DFT results

Ru (Fm-3m), (111) surface, 19.8 Å film; revPBE (remark: doubtful: it includes the strain energy of another functional's geometry); surface energy per unit area 2.2 J/m2
orthorhombic BaSr (Cmmm), (010) face, film 10.1 angstroms in thickness; DFT (PBEsol); surface energy per unit area 0.4 J/m2
monoclinic K4NaCl5 (C2/m), (100) face, film 19.1 angstroms in thickness; PET-OMat-S+D3(BJ) (machine-learned potential); surface energy per unit area 0.5 J/m2
geikielite (MgTiO3), (0001) face, film 4.7 angstroms in thickness; SevenNet-l3i5 (machine-learned potential); surface energy per unit area 1.5 J/m2
Zn2STe (P3m1), (11-20) surface, 4.0 Å film; DFT-LDA (remark: doubtful: it includes the strain energy of another functional's geometry); surface energy per unit area 0.3 J/m2
monoclinic Hf4CN3 (C2/m), (010) face, film 6.5 angstroms in thickness; PET-OMat-S (machine-learned potential); surface energy per unit area 2.6 J/m2
monoclinic TiVSi4 (P2/c), (001) face, film 8.7 angstroms in thickness; DFT-LDA; surface energy per unit area 2.3 J/m2
CrB4 (Immm), (110) surface, 4.9 Å film; SevenNet-l3i5 (machine-learned potential); surface energy per unit area 2.3 J/m2
tetragonal CeHfN2 (P4/mmm), (110) face, film 7.1 angstroms in thickness; MACE-MPA-0 (machine-learned potential); surface energy per unit area 0.9 J/m2
orthorhombic NiGe, (001) face, film 8.6 angstroms in thickness; PET-OMat-S (machine-learned potential); surface energy per unit area 1.2 J/m2
L10 NiPt, (110) face, film 3.8 angstroms in thickness; EAM (force field); surface energy per unit area 2.6 J/m2
Pb4S2SeTe (R3m), (11-20) surface, 8.8 Å film; DFT (PBE); surface energy per unit area 0.2 J/m2
fcc Cu, (111) face, film 16.8 angstroms in thickness; SevenNet-0 (machine-learned potential); surface energy per unit area 1.3 J/m2; vs measured: Cu (Fm-3m): mean surface energy 1.65 J/m²
Y2AlSi2 (Immm), (100) surface, 8.1 Å film; r2SCAN meta-GGA (remark: doubtful: it includes the strain energy of another functional's geometry); surface energy per unit area 1.5 J/m2
trigonal TaCo2Cu (P3m1), (11-20) face, film 4.0 angstroms in thickness; EAM (force field); surface energy per unit area 2.0 J/m2
orthorhombic In2GaAsSb2 (Imm2), (010) face, film 19.9 angstroms in thickness; DFT-LDA (remark: doubtful: it includes the strain energy of another functional's geometry); surface energy per unit area 0.5 J/m2
tetragonal CsO2 (I4/mmm), (001) face, film 7.1 angstroms in thickness; MACE-MPA-0 (machine-learned potential); surface energy per unit area 0.2 J/m2
HfZr2N3 (C2/m), (010) surface, 4.8 Å film; DFT (PBEsol); surface energy per unit area 3.1 J/m2
orthorhombic Fe2CoNi (Imm2), (100) face, film 3.7 angstroms in thickness; PET-OMat-S (machine-learned potential); surface energy per unit area 2.3 J/m2
low-temperature LaIr2Si2, (100) face, film 6.2 angstroms in thickness; vdW-DF-cx (remark: doubtful: it includes the strain energy of another functional's geometry); surface energy per unit area 2.3 J/m2
rhombohedral YAlO3 (R-3c), (11-20) face, film 5.3 angstroms in thickness; DFT-LDA (remark: doubtful: it includes the strain energy of another functional's geometry); surface energy per unit area 1.6 J/m2
trigonal Cd2SeTe (P3m1), (11-20) face, film 6.7 angstroms in thickness; DFT-LDA; surface energy per unit area 0.4 J/m2
wurtzite MgTe (P6_3mc), (10-10) face, film 7.9 angstroms in thickness; DFT (PBEsol); surface energy per unit area 0.3 J/m2
cubic Co (Fm-3m), (110) face, film 11.0 angstroms in thickness; DFT (PBEsol); surface energy per unit area 2.9 J/m2; vs measured: Co (Fm-3m): mean surface energy 2.282 J/m² (high temperature, near melting point)
Cd3Se2S (Imm2), (100) surface, 8.6 Å film; PET-MAD-S 1.6 (machine-learned potential); surface energy per unit area 0.4 J/m2
WC-type NbN (P-6m2), (11-20) face, film 8.8 angstroms in thickness; rVV10 (remark: doubtful: it includes the strain energy of another functional's geometry); surface energy per unit area 3.2 J/m2
B20 CrSi, (001) face, film 6.8 angstroms in thickness; MACE-MPA-0 (machine-learned potential); surface energy per unit area 2.1 J/m2
hexagonal YRe2 (P6_3/mmc), (10-10) face, film 14.1 angstroms in thickness; AM05 (remark: doubtful: it includes the strain energy of another functional's geometry); surface energy per unit area 2.5 J/m2
dhcp Ag, (0001) face, film 16.3 angstroms in thickness; PET-OMat-S (machine-learned potential); surface energy per unit area 0.7 J/m2; vs measured: Ag (Fm-3m): mean surface energy 1.13 J/m²
Al2AsBi (P3m1), (11-20) surface, 12.8 Å film; PBE+D3 (remark: doubtful: it includes the strain energy of another functional's geometry); surface energy per unit area 0.5 J/m2
rhombohedral Sc2O3 (R-3c), (0001) face, film 9.4 angstroms in thickness; DFT (PBE); surface energy per unit area 1.2 J/m2
tetragonal Ca2CuO2Cl2 (I4/mmm), (100) face, film 5.7 angstroms in thickness; DFT (PBEsol); surface energy per unit area 0.9 J/m2